DFT results

crystal  symmetry  system  theory  remark  result  experimental value
CdMoF6  #148  (0001) plane strained biaxially by +0.8%  DFT (PBEsol)  -  cell volume per atom 15.5 Å3/atom  -
C40 TiSi2  P6222  at 4.5 GPa  DFT (PBEsol)  -  electronic DOS in a window of about ±0.2 eV centered on the Fermi energy 0.389 states/eV per atom  -
MgCoNi2B  #123  -  r2SCAN+SOC  doubtful: the average over energy may be far from the value at the Fermi level itself, and can even change the other way  electronic DOS in a window of about ±0.2 eV centered on the Fermi energy 0.368 states/eV per atom  -
hexagonal CrSi2  -  (0001) plane strained biaxially by -1.5%  DFT-LDA  -  theoretical minimum direct band gap 0.590 eV  unstrained CrSi2 (P6222): smallest direct gap 0.67 eV (optical absorption)
beta-SnS  Cmcm  -  r2SCAN+rVV10  -  maximum distance from Sn to its first-shell neighbors 2.892 Å  -
YSb2O4Cl  P4/mmm  -  DFT (PBEsol)  -  static dielectric constant κ 35.4  -
Sn3SiS4Se4  #10  (100) plane strained biaxially by +1.5%  r2SCAN+D3(BJ)  -  cell volume per atom 24.1 Å3/atom  -
Hf5Pd  #65  uniaxial strain ∥ [100]: -0.5%  vdW-DF2  -  electronic DOS in a window of about ±0.2 eV centered on the Fermi energy 1.356 states/eV per atom; strain energy per atom 0.142 meV per atom; applied uniaxial stress (σ > 0 for tension) -0.514 GPa  -